## Ru2TaSi (I4/mmm)
r2SCAN results
largest intraband plasma frequency: 6.85 eV